crystal	space group	functional	magnetization M [μB/atom]
cubic Cr5GaSe8	No. 216	r²SCAN	1.21